First-principles data

single Cu adatom at an A step (with a square microfacet) of fcc Co(111) | RPBE | first-neighbour Co distance at the step foot 2.47 Å | Bader net atomic charge at the bottom of the step -0.04 e | size of the Hirshfeld local spin moment at the step foot 0.08 μ_B
a single Cu adatom on Mo(110) with Co in a quarter of its top layer | PBEsol (remark: the added element's arrangement is assumed) | nearest-neighbor Co distance at the lowest-energy site 2.33 Å | vertical distance above the outermost atom of the clean surface, at the minimum-energy site 1.56 Å | Bader charge in the ground-state adsorption site -0.24 e | abs(ms) of the adatom from Hirshfeld partitioning, lowest-energy adsorption site 0.01 μ_B